DFT results

r2SCAN predicts that the (100) surface of MgNiO3 (space group Pnma) (10.2-Å-thick slab) has an ionization potential of 6.56 eV. HSE06 predicts that the (110) surface of LaCN2F (space group P21/m) (6.3-Å-thick slab) (remark: doubtful: the cells may differ in a second way, such as a distortion that only some of them made, so their differences needn't come from the stated change) has an ionization potential of 6.21 eV. r2SCAN predicts that N substituting for O (1-fold site) in a sheet of CuSO4 (1 in 16) (remark: not the ground state) has a lattice constant a of 4.483 Å, a length of lattice vector b of 7.122 Å, a z_max − z_min of the atomic positions of 2.764 Å, a d_avg (doped site to nearest atom) of 1.538 Å and a relative change in area per atom of -0.362 %. PBEsol+U predicts that Cs2CeI5Br (space group Cm) (remark: doubtful: it includes the strain energy of another functional's geometry) has a ΔH_mix relative to Cs2CeBr6 (P-3m1) and Cs2CeI6 (P-3m1) of 2.374 meV per atom. PBEsol+D3 gives a (010) film of Ag2AlF5 (about 14 Å thick (on the ordered crystal's own axes), with H for the outermost F) an ionization potential of 5.72 eV. PBEsol gives Zr4FeAg (space group P4/mcc) a formation energy of -0.13 eV per atom. r2SCAN gives Sb replacing Ta (Sb_Ta) in γ′-TaCo3 (dopant: Sb, 12.5%) a lattice constant a of 3.606 Å, an average nearest-neighbor distance at the 12-coordinate dopant site of 2.572 Å and a relative change in mean atomic volume of 0.519 %. optB86b-vdW gives a neutral Fe vacancy in Ti4FeZn (space group P4/mmm) (24-atom cell, from the pure elements) (remark: doubtful: it includes the strain energy of another functional's geometry) an E_f of 1.78 eV.